Simulation summary

r2SCAN ΔSCF on HSE06 geometries gives an O atom (bonded to 3 Al at 1.74 to 1.85 Å; 2.4 Å from the defect's centre; 3.0 Å into the amorphous Al2O3 from the interface) at an O vacancy (charge 0; 2.0 Å into the amorphous Al2O3 from the interface) in a stack of amorphous ZrO2 on amorphous Al2O3 (remark: atoms' shifts narrowly missed their lab check; one small model of the interface) a core-level O 1s binding-energy shift (relative to the same atom without the defect) of 0.27 eV.
HISS predicts that the Mg_{C}–V_{C} complex in cubic diamond (carbon) (M_tot = 0 μ_B at q = 0, M_tot = 1 μ_B at q = -1, metastable state at q = -1) (remark: may be a broken-symmetry spin state; such values missed their lab check) has an emission width at 0 K (electron capture at charge 0) of 0.30 eV and an emission width at 0 K (hole capture at charge -1) of 0.30 eV.
DFT-r2SCAN predicts that an In atom (bonded to 6 O; 2.55 Å from the defect) at interstitial H (charge +1; as a hydroxyl; nearest metals In at 2.6 Å, In at 2.7 Å, In at 2.7 Å, Zn at 2.9 Å and Ga at 2.9 Å) in amorphous In-Ga-Zn oxide (In:Ga:Zn = 5:1:6) (remark: such values missed their lab check, which had only other elements; a learned potential made the glass; includes a lasting rearrangement of the glass) has a quadrupole coupling C_Q of ¹¹⁵In of 129 MHz and a field-gradient asymmetry η of 0.52.
PBEsol on r2SCAN geometries predicts that substitutional B on the Ru site in amorphous Ru50Zr50 (unweighted average over sites) (remark: not checked against measurements; a learned potential made the glass; sites were chosen for an easy hop of the host's atom) has a barrier to hop into a neighbouring Ru vacancy of 1.16 eV.
DD-PBE0 on HSE06 geometries predicts that the Y_{Hf} defect in zircon-type hafnium(IV) silicate (charge 0, spin 1/2, about C1 symmetry, nucleus: Hf with 8 O at 2.04 to 2.29 Å, 2.11 Å from the atom with the most spin) (remark: the defect's images may have set the spin's place) has a net spin on the atom (in its Voronoi cell) of -0.013 electrons.
DFT-r2SCAN gives an O atom (bonded to 1 In and 2 Ga; 3.99 Å from the defect) at an O vacancy holding two H (charge +2; as one H on metal and a hydroxyl; the missing O was bonded to 1 In and 2 Ga; nearest metals Ga at 1.9 Å, In at 1.9 Å, Ga at 3.1 Å, Ga at 3.2 Å and Ga at 3.6 Å) in non-crystalline In–Ga–Zn oxide with [In]:[Ga]:[Zn] = 2:3:1 (remark: not checked against measurements; a learned potential made the glass; includes a lasting rearrangement of the glass; without the cell's charged background, about 0.2 eV higher per unit of positive charge; with the core hole its sign may differ) an initial-state O 1s binding-energy shift (relative to its element's mean in the defect-free film) of -0.25 eV and an initial-state O 1s binding-energy shift (relative to the same atom without the defect) of -0.44 eV.
r2SCAN+rVV10 predicts that a Cl atom (bonded to 3 Ag of the surface) of the adsorbed product of the step MoCl5 → MoCl4* + Cl* on bare Ag(111) (coverage 0.87 per nm²) (remark: may be in another magnetic state; the product may have lower forms) has a shortest bond length Cl-Ag (to the surface) of 2.60 Å, a longest bond length Cl-Ag (to the surface) of 2.62 Å and a height above the adsorbate-free surface's top heavy atom of 2.0 Å.
optB86b-vdW gives 2L GaTe with GaSe-type layers in antiparallel orientation and AbbA CbbC registry (stacking notation starts at the bottom, capitals mark anions) (remark: not checked against measurements) an interlayer shear mode of rigid layers of 13.6 cm-1 and an interlayer breathing mode of rigid layers of 20.3 cm-1.
rev-vdW-DF2 gives Mo(CH2CHCH2)3(CH2CHCH) adsorbed on the Mo(110) surface precovered with 9.1 × 10^14 O atoms/cm² (A = 1.75 nm²) a net Bader charge on the adsorbate of -1.17 e, a work function change on adsorption of -0.91 eV and a highest harmonic wavenumber of the adsorbate of 3123 cm-1.
ωB97M-V/SMD//B3LYP-D4 gives the acid hydrolysis of the Si–Cl bond in Si(SiH3)3–Cl (a cluster model of halogen-etched silicon) by H3O⁺ in aqueous solution (2 additional explicit water molecules, 1 M etchant, associative mechanism) (remark: this method missed its lab check; probably too high, as the hydronium must stay beside the bond) an electronic energy of the reactant complex relative to the separated reactants of -14.6 kJ/mol, an electronic energy of the intermediate relative to the separated reactants (adduct) of 12.4 kJ/mol and an electronic energy of the product complex relative to the separated reactants of 13.6 kJ/mol.
G0W0@ωB97X-D3(BJ)//ωB97X-D3(BJ) gives gaseous pyrimidine (remark: not checked against measurements) a binding energy of occupied level 10 (counted from the highest, with levels of like energy grouped) of 21.5 eV, a binding energy of occupied level 11 (counted from the highest, with levels of like energy grouped) of 21.5 eV, a binding energy of occupied level 12 (counted from the highest, with levels of like energy grouped) of 25.3 eV, a binding energy of occupied level 13 (counted from the highest, with levels of like energy grouped) of 27.7 eV and a binding energy of occupied level 14 (counted from the highest, with levels of like energy grouped) of 30.5 eV.
DFT-r2SCAN gives the O atom (of those within 4 Å) whose 1s level changes most at interstitial H (charge -1) in amorphous In-Ga-Zn oxide (In:Ga:Zn = 1:3:2) (remark: such values missed their lab check; a learned potential made the glass; some sites aren't minima in HSE06; some sites include a lasting rearrangement of the glass; most sites probably have a lower form) a size of the quadrupole coupling C_Q of ¹⁷O (mean over 31 sites) of 3.90 MHz, a size of the quadrupole coupling C_Q of ¹⁷O (lowest of 31 sites) of 1.47 MHz, a size of the quadrupole coupling C_Q of ¹⁷O (highest of 31 sites) of 6.44 MHz, a scatter (1σ) of the size of the quadrupole coupling C_Q of ¹⁷O (over 31 sites) of 1.37 MHz, a size of the quadrupole coupling C_Q of ¹⁷O (mean over the 8 sites where it's bonded to 2 Ga and 1 Zn) of 5.29 MHz and a size of the quadrupole coupling C_Q of ¹⁷O (mean over the 3 sites where it's bonded to 2 Ga and 2 Zn) of 2.85 MHz.
DFT-r2SCAN predicts that the Al_{Si}–Si_{C} complex in 4H-carborundum (4H, q = +1, Si site with 4 C at 1.88–1.89 Å and C site with 4 Si at 1.89 Å) (remark: such values missed their lab check; the frozen core may make Si's shifts 10 to 20% too large) has an initial-state Si 2p binding-energy shift from the perfect crystal (one atom 1.2 Å from the defect's centre) of -0.50 eV, an initial-state Si 2p binding-energy shift from the perfect crystal (mean over 3 atoms 2.9 Å from the defect's centre) of -0.04 eV, an initial-state Si 2p binding-energy shift from the perfect crystal (mean over 3 atoms 3.5 Å from the defect's centre) of 0.65 eV and an initial-state Si 2p binding-energy shift from the perfect crystal (one atom 5.5 Å from the defect's centre) of 0.66 eV.
DFT-r2SCAN gives an O atom (bonded to 2 In and 2 Ga; 3.60 Å from the defect) at an O vacancy holding two H (charge +2; as one H on metal and a hydroxyl; the missing O was bonded to 3 In and 1 Zn; nearest metals In at 2.1 Å, In at 2.3 Å, Zn at 2.3 Å, In at 2.6 Å and Ga at 3.3 Å) in non-crystalline In–Ga–Zn oxide with [In]:[Ga]:[Zn] = 4:1:1 (remark: such values missed their lab check; a learned potential made the glass) a quadrupole coupling C_Q of ¹⁷O of -3.79 MHz and a field-gradient asymmetry η of 0.73.
optB88-vdW//rev-vdW-DF2 gives Ni(cyclo[C(CHCH3)CHCHCHCH]) adsorbed on Ni-terminated δ-Ni2Si(100) (axes b < a < c) precovered with 15.3 Si per nm² (A = 1.05 nm²) (remark: the same calculation in rev-vdW-DF2 missed its lab check on clean surfaces; it binds differently on the clean surface) a change in adsorption energy from the clean surface (positive if weaker) of 0.50 eV.
DFT-r2SCAN predicts that a Zn atom (bonded to 4 O; 3.07 Å from the defect) at an O vacancy holding one H (charge -1; as H on metal; the missing O was bonded to 1 In, 1 Ga and 1 Zn; nearest metals Ga at 1.7 Å, In at 2.2 Å, Zn at 2.4 Å, Zn at 3.1 Å and Zn at 3.2 Å) in non-crystalline In–Ga–Zn oxide with [In]:[Ga]:[Zn] = 1:1:2 (remark: such values missed their lab check; a learned potential made the glass; it may ionize in a larger cell; metals trap two of the electrons, and in HSE06 such forms are almost never as stable as charge +1) has a quadrupole coupling C_Q of ⁶⁷Zn of -28.3 MHz and a field-gradient asymmetry η of 0.10.